DFT results

r²SCAN gives MgIrZn (space group Pnma, no. 62) a D_calc of 10.47 g/cm^3, a decomposition energy (negative if stable) of 56 meV per atom, an E_coh of 3.76 eV atom⁻¹ and a density of states at the Fermi energy of 0.26 per eV per atom.
r2SCAN linear response, mean field gives FeV2Se4 (space group I41md, no. 109) (transition: Curie) a Curie temperature T_C in the mean-field approximation (linear-response method) of 429 K.
r²SCAN gives Na3Sc3C2Cl4 (space group P-3m1, no. 164) a net magnetic moment μ of 0.00 Bohr magnetons per atom.
r2SCAN+rVV10 gives LiLuTe2 (space group P63mc, no. 186) a D_calc of 6.60 g/cm^3, a decomposition energy (negative if stable) of -44 meV per atom and an E_coh of 4.24 eV atom⁻¹.
HSE predicts that KPd2O3 (space group R-3m) has a calculated direct band gap of 2.10 eV.
r²SCAN predicts that Gd2Mg3Ru (space group P4/mmm) (transition: Néel) has an energy of the spin-disordered state relative to the magnetically ordered state of 10 meV per spin, a local magnetic moment ratio m_disordered/m_ordered of 100 % and a P(spin-disordered) − P(spin-ordered) of 0.0 GPa.
r²SCAN gives Co2GaGe2 (space group P-3m1, no. 164) a formation energy per atom of -0.07 eV atom⁻¹.
HSEsol predicts that CsAu3S2 (space group P-3m1, no. 164) has a calculated direct band gap of 2.87 eV, a D_calc of 7.39 g/cm^3 and a decomposition energy (negative if stable) of -43 meV per atom.